{"formula": "Al₆PAs₄Sb", "sg": "P3m1", "xc": "HISS", "theoretical band gap [eV]": 1.46}